InGeNbO6 (P42nm) by r2SCAN meta-GGA -> first-neighbor distance r(Ge–O) 1.90 Å, first-neighbor distance r(Nb–O) 1.95 Å, first-neighbor distance r(In–O) 2.13 Å
Ca2Pd3As (R-3m) by r2SCAN meta-GGA -> first-neighbor distance r(Pd–As) 2.65 Å, first-neighbor distance r(Ca–Pd) 3.06 Å
C6H6NO8PrS (P-1) by r2SCAN+rVV10 -> first-neighbor distance r(H–O) 0.98 Å, first-neighbor distance r(H–C) 1.08 Å, first-neighbor distance r(C–O) 1.24 Å, first-neighbor distance r(N–O) 1.30 Å, closest C–C contact distance 1.37 Å, first-neighbor distance r(O–S) 1.46 Å
V2CrAs4 (C2/m) by r2SCAN meta-GGA -> first-neighbor distance r(Cr–As) 2.45 Å, first-neighbor distance r(V–As) 2.47 Å